Calculations on N at a substitutional site adjacent to S at a substitutional site in cubic diamond (carbon) (charge +2, spin 1/2, about C3v symmetry, nucleus: S with 3 C at 1.68 Å and 1 N at 1.98 Å, part of the defect, 1.98 Å from the atom with the most spin) with HSE (remark: the isotropic part lacks core polarization) yield a smallest-magnitude principal value of the ³³S hyperfine tensor of 200 MHz, an intermediate-magnitude principal value of the ³³S hyperfine tensor of 200 MHz and a largest-magnitude principal component of A(³³S) of 329 MHz.